Calculated properties

At the MS1 level, a free-standing 2D crystal of HfZr2NbS8 (#12) (2-layer stack) shows an electronic density of states near the Fermi level (within about 0.2 eV) of 0.310 states/eV per atom.
At the DFT-r2SCAN level, the (100) surface plane of W2P3 (#12) (10.4 Å thick layer) shows an electronic density of states near the Fermi level (within about 0.2 eV) of 0.403 states/eV per atom.
According to DFT-PBEsol, the (100) surface plane of SmScSi (#139) (8.5 Å thick layer) has an electronic density of states near the Fermi level (within about 0.2 eV) of 3.638 states/eV per atom, a spin polarization near the Fermi level of 89.27 % and a largest local magnetic moment (spin contribution) of 5.713 μ_B.
According to rMGGAC, the (100) surface plane of tin arsenide (#107) (9.9 Å thick layer) has an electronic density of states near the Fermi level (within about 0.2 eV) of 0.614 states/eV per atom.
At the DFT-r2SCAN level, Ti3Co2Cu (#164) shows an electronic density of states near the Fermi level (within about 0.2 eV) of 0.598 states/eV per atom, a spin polarization near the Fermi level of 35.43 %, a GH of 69.32 GPa, a VRH-averaged elastic modulus E of 180.2 GPa, an elastic constant C11 of 254.6 GPa and an elastic constant C12 of 106.7 GPa.
According to DFT-HSE06, a (100) film of MgPt2In (about 8 Å thick ({110} on the underlying tetragonal axes)) (remark: doubtful) has an electronic density of states near the Fermi level (within about 0.2 eV) of 0.329 states/eV per atom.
At the DFT-PBEsol level, the (101) surface plane of Hf2PdCu2 (#127) (12.3 Å thick layer) shows an electronic density of states near the Fermi level (within about 0.2 eV) of 0.830 states/eV per atom.
At the TM level, a (001) surface slab of TaSn (roughly 11 angstroms thick) shows an electronic density of states near the Fermi level (within about 0.2 eV) of 0.473 states/eV per atom.
At the DFT-r2SCAN level, the (001) surface of SrPtIn (P213) (3.5 Å film) shows an electronic density of states near the Fermi level (within about 0.2 eV) of 0.907 states/eV per atom.
According to r2SCAN+SOC, the (001) surface plane of Sc5Rh6Ga (#71) (20.0 Å thick layer) has an electronic density of states near the Fermi level (within about 0.2 eV) of 0.461 states/eV per atom.
At the DFT-r2SCAN level, Zr3Ti3GeSi2 (#189) shows an electronic density of states near the Fermi level (within about 0.2 eV) of 0.592 states/eV per atom.
According to DFT-r2SCAN, the (10-11) surface plane of anti-CdCl2-type diyttrium carbide (15.2 Å thick layer) has an electronic density of states near the Fermi level (within about 0.2 eV) of 0.790 states/eV per atom.
At the DFT-HSE06 level, the (11-20) surface plane of MgPt2Zn2Ga2 (#166) (6.5 Å thick layer) shows an electronic density of states near the Fermi level (within about 0.2 eV) of 0.339 states/eV per atom.
At the DFT-r2SCAN level, MgPdAu6 (#69) shows an electronic density of states near the Fermi level (within about 0.2 eV) of 0.292 states/eV per atom.
At the DFT-PBEsol level, a (100) film of Sc4GeS3 (about 8 Å thick) (remark: doubtful) shows an electronic density of states near the Fermi level (within about 0.2 eV) of 0.331 states/eV per atom.
At the vdW-DF-C09 level, the (010) surface plane of AlCu (#11) (6.0 Å thick layer) shows an electronic density of states near the Fermi level (within about 0.2 eV) of 0.429 states/eV per atom.